Computed values

Crystal & Space group & Case & Theory & Remark & Result \\
\hline
bixbyite indium oxide & - & aluminum–gallium defect pair (Al_In–Ga_In), charge +1, spin 1/2, on the In site with 6 O at a mean 2.18 Å and the In site with 6 O at a mean 2.19 Å, about C1 symmetry, nucleus: In with 6 O at 2.12 to 2.35 Å, 2.35 Å from the atom with the most spin & HSE06 & - & e²Qq/h of ¹¹⁵In 187 MHz; electric field gradient asymmetry parameter 0.63; Voronoi spin population of the atom -0.005 electrons; s-orbital spin population in the atom's PAW sphere -0.002 electrons; p-orbital spin population in the atom's PAW sphere -0.004 electrons; d-projected spin magnetization within the atom's PAW sphere -0.001 electrons \\
clean rutile TiO₂ (110) surface & - & ordered monolayer of the thiol C11H24OS (R-SH → RS* + H*, R = 11-hydroxyundecyl, H* on a surface anion) & r2SCAN+rVV10 on rev-vdW-DF2 geometries & this kind of calculation missed its lab check; sensitive to the slab's thickness; at one density or more, not every molecule is bonded to the surface; at one density or more, protons moved, so the layer isn't quite the equation's product & energetically most favorable coverage on a per-molecule basis (out of 2.61, 3.49 and 5.23) 3.49 molecules/nm² \\
CuAl2 & I4/mcm & randomly placed Sn atoms on Al sites, 6.2 per 100 lattice sites, or 9% of the Al sites & PBEsol & - & ρ 4.97 g/cm³; ΔV/V_0 vs. the defect-free crystal with equal site count (uncertainty ≥ 0.5 percentage points) 3.5 % \\
hexagonal 4H-SiC(0001) with one OH per top-layer Si & - & ordered monolayer of the aminosilane C14H16F17NSi (O-H* + R-SiMe2(NMe2) → O-SiMe2R* + HNMe2, R = 1H,1H,2H,2H-perfluorodecyl) & optB88-vdW on rev-vdW-DF2 geometries & this kind of calculation missed its lab check; on the hexagonally stacked one of this polytype's two terraces; at one density or more, the reference surface relaxed to a lower form & energetically most favorable coverage on a per-molecule basis (out of 2.04, 2.44 and 3.05) 2.04 molecules/nm² \\
La-doped polar orthorhombic ZrO₂ (Pca2₁) with La on 6.25% of cation sites and charge-compensating vacancies on 1.56% of O sites & - & (111) film at +2% biaxial strain, one quasi-random Zr30La2O63 cell, uniform polarization reversal with oxygen crossing the cation planes, through Pbcm & HSE06 on r2SCAN+rVV10 geometries & - & calculated energy gap (at the transition state) 4.92 eV \\
heavily rhenium-doped ZnO (P63mc, 2.78% of the zinc replaced, 1.2×10²¹ dopant atoms/cm³) & - & periodic array of neutral dopants, at the undoped r2SCAN lattice, site symmetry 1, no spin-orbit coupling & LAK on r2SCAN geometries & not checked against measurements; another form is close in energy, and other methods may prefer it & calculated average energy of the second-lowest in-gap majority-spin Re d state, referenced to the valence band maximum 1.06 eV; calculated bottom of the second-lowest majority-spin Re d level in the gap (above the valence band edge) 0.80 eV; calculated top of the second-lowest majority-spin Re d level in the gap (above the valence band edge) 1.19 eV; filling of the second-lowest majority-spin Re d level in the gap 100 %; share on Re of the second-lowest majority-spin Re d level in the gap 54 % \\
C dangling bond (backed by three C) with added H near the interface of SiO2 on diamond(111) & - & 0.9 Å into the diamond from interface 2 & HISS & one site in one model; a lower structure may be missing; not checked against measurements & binding energy of H relative to a free H atom (positive if bound), charge state 0 before and after binding 4.55 eV; binding energy (positive if bound) relative to a free H atom (Fermi level at the VBM of diamond) 4.46 eV; binding energy (positive if bound) relative to a free H atom (Fermi level at mid-gap of diamond) 4.55 eV; binding energy (positive if bound) relative to a free H atom (Fermi level at the CBM of diamond) 2.26 eV \\
net deposition reaction CoH(PF₃)₄ (g) + 2⁄3 Si₃H₈ (g) -> CoSi₂ (s) + 4 PF₃ (g) + 19⁄6 H₂ (g) & - & - & ωB97M-V with measured sublimation enthalpies and rev-vdW-DF2's formation energy of the solid & this method missed its lab check & change in enthalpy on reaction, ΔH, at 298 K -1.13 eV \\
Al,H-codoped t-Hf₀.₅Zr₀.₅O₂ (P42/nmc) with 6.25% Al on the cation sublattice and 3.12% H on the anion sublattice & - & stress-free, one quasi-random Hf15Zr15Al2O62H2 cell & r2SCAN+rVV10 & not checked against measurements; the tetragonal cell is distorted, and is tetragonal only on average & shortest cell edge in the pseudocubic setting 5.047 angstrom; b_pc (a_pc ≤ b_pc ≤ c_pc) 5.053 angstrom; longest edge of the pseudocubic cell 5.202 angstrom \\
a shorted capacitor of wurtzite GaN (0001) between SrO-ended SrVO3(001) electrodes & - & 8 cation planes thick, cubic perovskite SrVO3 strained to fit the film, abrupt single-domain model, at the interface that the polarization points toward & r2SCAN+rVV10 & not checked against measurements; an electrode reconstructed & distance between the film's outermost cation plane and the first electrode plane 2.37 angstrom; buckling Δz of the first electrode plane 0.80 angstrom; Q_Bader/A of the electrode's nearer half -1.58 e/nm²; Bader atomic charge averaged over the film's outermost N atoms -1.60 e; maximum height of the film's N atoms above its outermost cation plane -0.31 angstrom \\
a shorted capacitor of polar (Pca21) HfO2 (001) between W(110) electrodes & - & 8 cation planes thick, bcc W strained to fit the film, abrupt single-domain model, polarization counted from cubic fluorite, with 1/2 O added and 1/2 H added for each outermost cation at its top interface, polarized toward the top interface, planes counted from the interface that the polarization points away from & r2SCAN+rVV10 & not checked against measurements & out-of-plane polar cation–anion displacement in cation layer 8 0.31 angstrom \\
wz-Zn₀.₆₇Mg₀.₃₃O with In and compensating vacancies on 8.33% and 4.17% of the cation lattice sites, respectively & - & stress-free, one quasi-random Zn26Mg16In4O48 cell, lowest unconstrained path found for polarization reversal in 48 formula units & HSE06 on r2SCAN+rVV10 geometries & the saddle is unconfirmed & calculated energy gap (at the transition state) 3.03 eV \\
rhodium silicide & Pnma & sulfur diffusing interstitially, on the way S takes a site of Si and pushes that atom out, at the highest saddle for diffusion in three dimensions, S next to 5 Rh and 3 Si & r2SCAN & rough, from a coarse k-mesh & relaxation volume 18.5 Å^3 \\
H-terminated Si(100)-(2×1) (one H per dimer atom) & - & V atom (in C6H14O3V; bonded to 3 O, and to Si of the surface) of the adsorbed product of the step Si-H* + VO(OiPr)3 → Si-VO(OiPr)2* + iPrOH, coverage 0.85 per nm² & r2SCAN ΔSCF on r2SCAN+rVV10 geometries & not checked against measurements; the product may have lower forms; less sure for a transition metal in a compound & initial-state part of the V 2p3/2 shift (relative to V bonded to 4 O in gaseous VO(OiPr)3) 0.05 eV \\
reaction Mo((CH3)3CN)2(N(CH3)2)2* → Mo(CH3C(CH2)(CH3)N)((CH3)3CN)(N(CH3)2)2* + H* on Mo(321) precovered with 3.0 N(CH3)2 per nm² & - & 1.67 nm² cell & r2SCAN+rVV10//rev-vdW-DF2 & the same calculation in rev-vdW-DF2 missed its lab check on clean surfaces' barriers; the program warned about an electronic state; an adsorbed state may be short-lived; the top lies below the separated reactants or products & energy barrier for the surface reaction from the adsorbed initial state -0.09 eV \\
hydroxylated (101) face of α-cristobalite SiO₂ with 4.9 OH nm⁻² present as single silanols & - & band of the bend of OH bonded to Hf (one mode per cell) at the reacting site after the step Hf-O-H* + ZnEt2 → Hf-O-ZnEt* + C2H6 (earlier: HfCl4 binds at O-H and loses Cl as HCl, then H2O replaces the grafted group's Cl with OH, releasing HCl (three times)), 1.6 nm² cell & PBEsol & not checked against measurements; another conformer than in r2SCAN+rVV10; the product may have lower forms; less sure, as it couples to atoms that were held; rough, from few k-points & per-cell infrared absorption intensity summed over x and y in the surface plane 220 km/mol \\